Simulation summary

optB88-vdW//rev-vdW-DF2 gives SiBr2I2* → SiBr2I* + I* on the Si-terminated tetragonal MoSi2(112) surface (remark: not checked against measurements; an adsorbate has partly split) a reaction energy for separately adsorbed reactants and products of -0.54 eV.
r²SCAN+rVV10 predicts that the reaction [C5H9O2]* + MoO2Cl2 → Cl* + [C5H9O2]MoO2Cl at a full inhibitor layer of pivalic acid (bound by tBuCOOH + NH2* → C5H9O2* + NH3; 3.4 per nm²) on non-crystalline Si3N4 with 4.3 surface NH2 and 4.3 surface NH per square nanometer (1.16 nm² cell) (remark: not checked against measurements; its edge-sharing tetrahedra may be unusually reactive; one patch of a glass that a learned potential made; the by-product is still bonded; the slab has a lower form) has an energy change on going from the separated reactants to an intermediate that retains the by-product of 1.01 eV.
rev-vdW-DF2//r²SCAN+rVV10 gives the reaction Si(nBu)(OH)3 → C4H11O3Si* + H* (by C-H scission; Si(nBu)(OH)3 = butyltrihydroxysilane) on bare W(110) (1.13 nm² cell) (remark: not checked against measurements) an energy of the adsorbed products relative to the separated reactants, with surface annealing of -1.96 eV.
rev-vdW-DF2 gives the reaction CHCC(O)CHC* → CCHCO* + CHC* on Ir(211) (remark: not checked against measurements) a reaction energy for separately adsorbed reactants and products of -0.76 eV.
RPBE//rev-vdW-DF2 gives the elementary step CHNH* → CH* + NH* on NiAl(110) with mixed Al/Ni termination (remark: not checked against measurements) a reaction energy for separately adsorbed reactants and products of -0.32 eV.
optB88-vdW//rev-vdW-DF2 gives the reaction cyclo[CH2CH2CH2CH2CH2CH2]* → cyclo[CH2CH2CH2CH2CH2CH]* + H* on Ru(10-11) (remark: not checked against measurements) a reaction energy for separately adsorbed reactants and products of -0.14 eV.
rev-vdW-DF2//r²SCAN+rVV10 predicts that the reaction O-H* + O-Si(SiCl3)Cl2* → (O)2Si(SiCl3)Cl* + HCl (later ligand exchange; following O-H* + Si2Cl6 → O-Si(SiCl3)Cl2* + HCl; the grafted Si is bonded to one O of the surface; SiCl3 = trichlorosilyl) on amorphous SiO2 with 4.1 OH per nm² (1.45 nm² cell) (remark: not checked against measurements; may be largely strain; one patch of a glass that a learned potential made) has a reaction energy to the separated products of 0.94 eV, a ΔE_rxn (adsorbed products, before desorption) of 0.67 eV and a desorption energy of the volatile product of 0.27 eV.
rev-vdW-DF2//r²SCAN+rVV10 predicts that the reaction C5H9O* → C4H9* + CO* at a full inhibitor layer of pivalic acid (bound by tBuCOOH → C5H9O* + O* + ½ H2; 2.6 per nm²) on clean Mo(110) (1.54 nm² cell) (remark: r2SCAN+rVV10 missed its lab check on layers' densities and losses; the products may lie far above their lowest places) has a reaction energy to the adsorbed products of 1.69 eV.
rev-vdW-DF2 predicts that the reaction BHF* → BF* + H* on Rh(211) (remark: not checked against measurements) has a reaction energy for separately adsorbed reactants and products of -1.50 eV.
r²SCAN+rVV10//rev-vdW-DF2 predicts that SiCl2F2(ads) → SiCl2F(ads) + F(ads) on Ni-terminated δ-Ni2Si(100) (axes b < a < c) (remark: not checked against measurements) has a reaction energy for separately adsorbed reactants and products of -0.07 eV.
optB88-vdW//rev-vdW-DF2 predicts that Hf(NH)Br2* dissociation to HfNBr2* + H* on the HfN(100) surface exposing both Hf and N (remark: this method puts whole depositions too far uphill; the program warned about an electronic state) has a reaction energy for separately adsorbed reactants and products of -0.08 eV.
r²SCAN+rVV10//rev-vdW-DF2 predicts that AlFI* dissociation to AlI* + F* on the IrAl(110) surface exposing both Al and Ir (remark: this method puts whole depositions too far uphill) has a reaction energy for separately adsorbed reactants and products of 1.00 eV.